| crystal | space group | method | energy of formation [eV/atom] | measured |
|---|---|---|---|---|
| defect chalcopyrite mercury gallium selenide | - | PBE0 | -0.63 | - |
| Mo2C | Pbcn | HSEsol | -0.17 | formation enthalpy -52.3 kJ/mol (orthorhombic, 298 K) |
| BaB6 (barium hexaboride) | Pm-3m | rVV10 | -0.46 | formation enthalpy -0.493 eV/atom (298 K) |
| Cs2CrO4 (caesium chromate) | Pnma | LDA | -2.29 | formation enthalpy -1429 kJ/mol, or -2.116 eV/atom (orthorhombic) |
| Li2In2GeSe6 | Cc | r2SCAN0 | -0.92 | - |
| beta-lead(IV) oxide | P42/mnm | PBE0 | -0.77 | formation enthalpy -277.4 kJ/mol (plattnerite, 298.15 K) |
| CsMnBr3 (cesium manganese tribromide) | P63/mmc | r2SCAN+U+rVV10 | -1.64 | - |
| tetragonal gadolinium dicarbide | - | PET-OMATPES (a learned potential that was trained on r2SCAN), at its own relaxed structure and not DFT's | -0.31 | formation enthalpy -25 kcal/mol (298 K) |
| AgCs2F4 | Cmce | optB88-vdW | -2.30 | - |
| rocksalt zirconium monocarbide | - | PBEsol | -0.92 | formation enthalpy -44.1 kcal/mol (298 K) |
| α-manganese sulphate | - | revPBE | -1.29 | formation enthalpy -1064 kJ/mol (298 K) |
| RbH3Se2O6 | P212121 | r2SCAN+D4 | -1.12 | - |
| spinel LiTi2O4 | Fd-3m | MS2 | -2.97 | - |
| Al4BaSe7 | Pc | r2SCAN-L | -1.24 | - |
| rutile-type nickel difluoride | - | PBEsol | -1.64 | formation enthalpy -159.5 kcal/mol, or -2.306 eV/atom (298 K) |
| OsCa3LiO6 | R-3c | r2SCAN+rVV10, corrected for spin-orbit coupling | -2.57 | - |